{"compound": "Ni3PdSe8", "space_group": "C2/m", "method": "r2SCAN+rVV10", "electrons per atom (filled shells, Ni 3d)": 8.6, "band centre from the Fermi level (filled shells, Ni 3d) [eV]": -2.95, "electrons per atom (filled shells, Pd 4d)": 8.7, "band centre from the Fermi level (filled shells, Pd 4d) [eV]": -4.27, "electrons per atom (filled shells, Se 4p)": 4.3, "band centre from the Fermi level (filled shells, Se 4p) [eV]": -3.54}